DFT results

derived from HSE06 and from an estimate of the branch point (r2SCAN) predicts that Ca3Al2As4 (space group C2/c, no. 15) has a shifted height of the branch point above the valence-band top of 0.444 eV.
derived from HSE06 and from an estimate of the branch point (r2SCAN) gives orthorhombic zinc silicon nitride (space group Pna21, no. 33) a shifted height of the branch point above the valence-band top of 2.915 eV.
derived from HSE06 and from an estimate of the branch point (r2SCAN) predicts that ZnTe (space group F-43m) has a shifted height of the branch point above the valence-band top of 1.024 eV.
derived from HSE06 and from an estimate of the branch point (r2SCAN) predicts that Zn4Se3S (space group R3m, no. 160) has a shifted height of the branch point above the valence-band top of 1.507 eV.
derived from HSE06 and from an estimate of the branch point (r2SCAN) predicts that TlInGa2Se4 (space group I422) has a shifted height of the branch point above the valence-band top of 0.516 eV.
derived from HSE06 and from an estimate of the branch point (r2SCAN) gives ZnO (space group F-43m) a shifted height of the branch point above the valence-band top of 2.935 eV.
derived from HSE06 and from an estimate of the branch point (r2SCAN) predicts that Cd4Te2SeS (space group I-4, no. 82) has a shifted height of the branch point above the valence-band top of 1.264 eV.
derived from HSE06 and from an estimate of the branch point (r2SCAN+rVV10) predicts that Zn2AsI (space group I-42d, no. 122) has a shifted height of the branch point above the valence-band top of 1.152 eV.